Compound; Symmetry; Theory; Remark; Highest Γ-point phonon frequency [cm⁻¹]
barium strontium copper oxide (BaSrCu₃O₅); Amm2; MACE-MPA-0 (machine-learned potential); without LO-TO splitting; 554
intermetallic Nb₂PtAu; P4/mmm; HSE06; without LO-TO splitting; 230